First-principles data

We ran r²SCAN on a (001)-oriented surface of TiAl2 (Cmcm, orthorhombic) (film thickness 5.6 Å) and found that its density of states within about 0.2 eV of the Fermi level is 0.573 states/eV per atom.
We ran GGA-PBEsol on a two-dimensional structure of 1T-platinum diselenide (3L) (remark: doubtful) and found that its density of states within about 0.2 eV of the Fermi level is 0.170 states/eV per atom.
When a (111)-oriented slab of ordered Ca0.25Sr0.75 (with a thickness of about 14 Å) is calculated with r²SCAN (remark: doubtful), the density of states within about 0.2 eV of the Fermi level is 1.260 states/eV per atom.
We ran optB88-vdW on the (11-20) surface of HfZrN2 (P-6m2) (4.7 Å film) and found that its density of states within about 0.2 eV of the Fermi level is 0.658 states/eV per atom.
When InSbTe3 (R3m) is calculated with revPBE+D3(BJ) (remark: doubtful), the density of states within about 0.2 eV of the Fermi level is 0.142 states/eV per atom.
When L10 NiFe (P4/mmm, tetragonal) is calculated with GGA-PBE, the density of states within about 0.2 eV of the Fermi level is 0.632 states/eV per atom, the mean Fermi velocity is 4.527 10⁵ m/s, the spin polarisation near the Fermi level is -46.93 % and the largest spin moment on one atom is 2.652 μB. When Fe0.5Ni0.5 (alloy, Fm-3m) is measured, the ordered moment is 2.54 μB (single crystal, for Fe, 300 K, disordered, neutron scattering).
We ran LDA on the (110) surface of TiVSi4 (F222) (4.1 Å film) and found that its density of states within about 0.2 eV of the Fermi level is 0.700 states/eV per atom.
We ran GGA-PBE on a (10-10)-oriented surface of La3ScIn2 (P-3m1, trigonal) (film thickness 14.4 Å) and found that its density of states within about 0.2 eV of the Fermi level is 1.285 states/eV per atom.
When ordered Ta0.5Nb0.5 (Cmmm, orthorhombic) is calculated with GGA-PBE, the density of states within about 0.2 eV of the Fermi level is 1.350 states/eV per atom and the mean Fermi velocity is 5.459 10⁵ m/s.
When a (001)-oriented surface of TiN (titanium nitride) (film thickness 4.2 Å) is calculated with GGA-PBEsol, the density of states within about 0.2 eV of the Fermi level is 0.537 states/eV per atom.
When the (0001) surface of corundum-type Ti2O3 (R-3c) (6.9 Å film) is calculated with RPBE, the density of states within about 0.2 eV of the Fermi level is 1.315 states/eV per atom.
When ordered Ta0.5Nb0.5C (P-6m2, hexagonal) is calculated with GGA-PBEsol, the density of states within about 0.2 eV of the Fermi level is 0.451 states/eV per atom and the mean Fermi velocity is 5.923 10⁵ m/s.
When NiGe (nickel germanide) (Pmmn, orthorhombic) is calculated with r²SCAN, the density of states within about 0.2 eV of the Fermi level is 0.306 states/eV per atom and the mean Fermi velocity is 6.205 10⁵ m/s.
We ran LDA on TiAl (titanium aluminide) (P-6m2, hexagonal) and found that its density of states within about 0.2 eV of the Fermi level is 1.313 states/eV per atom and its mean Fermi velocity is 2.842 10⁵ m/s.
We ran r²SCAN on delta′-dititanium nitride and found that its density of states within about 0.2 eV of the Fermi level is 0.413 states/eV per atom.
When a (111)-oriented slab of Co (cobalt) (with a thickness of about 8 Å) is calculated with GGA-PBEsol, the density of states within about 0.2 eV of the Fermi level is 0.756 states/eV per atom, the spin polarisation near the Fermi level is -60.69 % and the largest spin moment on one atom is 1.777 μB.
We ran optB88-vdW on a (100)-oriented surface of Ti3VCN (Imm2, orthorhombic) (film thickness 8.1 Å) and found that its density of states within about 0.2 eV of the Fermi level is 0.744 states/eV per atom.
When a (110)-oriented surface of FePt2Hg (P4/mmm, tetragonal) (film thickness 4.1 Å) is calculated with LDA, the density of states within about 0.2 eV of the Fermi level is 0.812 states/eV per atom, the spin polarisation near the Fermi level is -44.02 % and the largest spin moment on one atom is 3.304 μB.
We ran GGA-PBE on a (101)-oriented surface of YB2C2 (P4/mbm, tetragonal) (film thickness 8.8 Å) and found that its density of states within about 0.2 eV of the Fermi level is 0.214 states/eV per atom.
We ran LDA on a (110)-oriented surface of PdNi3 (Pmmm, orthorhombic) (film thickness 8.3 Å) and found that its density of states within about 0.2 eV of the Fermi level is 1.824 states/eV per atom, its spin polarisation near the Fermi level is -78.69 % and its largest spin moment on one atom is 0.713 μB.
We ran r²SCAN on the (100) surface of NbWSi4 (Cmmm) (4.6 Å film) (remark: doubtful) and found that its density of states within about 0.2 eV of the Fermi level is 0.625 states/eV per atom.
When a (100)-oriented surface of SrCuMnAs2 (I-4m2, tetragonal) (film thickness 4.0 Å) is calculated with GGA-PBEsol, the density of states within about 0.2 eV of the Fermi level is 0.269 states/eV per atom, the spin polarisation near the Fermi level is 93.50 % and the largest spin moment on one atom is 3.636 μB.
We ran r²SCAN+D3(BJ)-ATM on a (001)-oriented surface of Ru2Pt (Immm, orthorhombic) (film thickness 12.4 Å) and found that its density of states within about 0.2 eV of the Fermi level is 1.403 states/eV per atom.
We ran LDA on a (110)-oriented surface of FeCoNi2 (P4mm, tetragonal) (film thickness 6.9 Å) and found that its density of states within about 0.2 eV of the Fermi level is 1.260 states/eV per atom, its spin polarisation near the Fermi level is -65.19 % and its largest spin moment on one atom is 2.912 μB.
We ran GGA-PBE on a (010)-oriented surface of ordered Hf0.4Zr0.6N (Immm, orthorhombic) (film thickness 9.1 Å) and found that its density of states within about 0.2 eV of the Fermi level is 0.381 states/eV per atom.
When a (100)-oriented surface of HgTe (mercury telluride) (I-4m2, tetragonal) (film thickness 8.8 Å) is calculated with r²SCAN+rVV10, the density of states within about 0.2 eV of the Fermi level is 0.353 states/eV per atom.
We ran GGA-PBE on a (110)-oriented surface of BaFe2S3 (Cmcm, orthorhombic) (film thickness 20.3 Å) (remark: doubtful) and found that its density of states within about 0.2 eV of the Fermi level is 0.590 states/eV per atom.
When a (110)-oriented surface of CoNiCu (I4mm, tetragonal) (film thickness 5.2 Å) is calculated with GGA-PBEsol, the density of states within about 0.2 eV of the Fermi level is 1.185 states/eV per atom, the spin polarisation near the Fermi level is -75.23 % and the largest spin moment on one atom is 1.866 μB.
When the (110) surface of OsRhAl2 (Fm-3m) (4.2 Å film) is calculated with GGA-PBEsol, the density of states within about 0.2 eV of the Fermi level is 1.173 states/eV per atom.
When a (10-10)-oriented surface of PdNiSi (P-62m, hexagonal) (film thickness 16.0 Å) is calculated with r²SCAN, the density of states within about 0.2 eV of the Fermi level is 0.285 states/eV per atom.
We ran PBE+D3(BJ) on a two-dimensional structure of ScNbPS2 (R3m, rhombohedral) (1 layer thick) and found that its density of states within about 0.2 eV of the Fermi level is 0.426 states/eV per atom.
We ran GGA-PBE on a (100)-oriented surface of Ta2W (Fmmm, orthorhombic) (film thickness 8.1 Å) and found that its density of states within about 0.2 eV of the Fermi level is 0.927 states/eV per atom.